First-principles data

| compound | symmetry | system | theory | remark | result |
|---|---|---|---|---|---|
| tetragonal In2AlAsSb2(100) | I-4m2 | 4.4 Å slab | GGA-PBEsol | - | calculated bandgap 0.96 eV |
| tetragonal MoRh4 | I4/m | - | SevenNet-l3i5 (machine-learned potential) | - | cell volume per atom 14.5 A^3/atom |
| orthorhombic ScAl2 | Cmmm | neutral aluminum monovacancy (V_{Al}), periodic cell with 72 atoms | HSE12s | - | DOS within ~0.4 eV of E_F 0.342 states/eV per atom |
| monoclinic MnSbO4 | P2/c | - | HISS | doubtful | calculated bandgap 3.24 eV |
| tetragonal Nb2Sn(001) | I4/mmm | 18.1 Å slab | r2SCAN+SOC | - | work function 3.62 eV |
| orthorhombic Sr8Sn6SiGe | Fmm2 | - | r²SCAN | - | DOS within ~0.4 eV of E_F 0.396 states/eV per atom; energy of mixing ΔE_mix (reference states: Sr4Sn3Si and Sr4Sn3Ge, both in space group Pmm2) -0.131 meV atom⁻¹ |
| cubic Li2MgSi | F-43m | neutral lithium monovacancy (V_{Li}) (next to 4 Li and 4 Mg), periodic cell with 64 atoms | MVS | doubtful | total spin magnetic moment of the cell 1 μB |
| Hf6NiSe2 | P31m | neutral Ni interstitial, 27-atom cell, from the pure elements | PET-OMat-S (machine-learned potential) | - | formation energy E_f 1.05 eV |
| SrLaGaO4 | I4mm | - | r²SCAN | - | cell volume per atom 13.3 A^3/atom |
| trigonal CaCo2P2 | P3_221 | arsenic incorporated on the phosphorus sublattice (As_{P}), 16.7% As-doped | GW (G0W0 from HSE06) | doubtful | calculated largest spacing between adjacent energy levels near the Fermi level 0.673 eV; calculated HOMO-LUMO energy gap ΔE_HL 0.673 eV |
| HfZr2CN2 | I4/mmm | (110) surface, 9.1 Å film | HSE | - | DOS within ~0.2 eV of E_F 0.171 states/eV per atom |
| chalcopyrite zinc germanium diarsenide | - | niobium incorporated on the germanium sublattice (Nb_{Ge}), site fraction 1/10 | HSE | - | a-axis length 5.698 angstrom; lattice constant c 11.30 angstrom; average bond length at the dopant site (4 nearest neighbors) 2.502 angstrom; relative variation of the volume per atom 0.720 % |